DFT results

1. LiMn$_{2}$(PO$_{4}$)(P$_{2}$O$_{7}$) (#5): r2SCAN (remark: the magnetic order is undecided) net magnetization 0.00 μB per atom
2. K3Cd2SbO6 (C2/m): r2SCAN net magnetization 0.00 μB per atom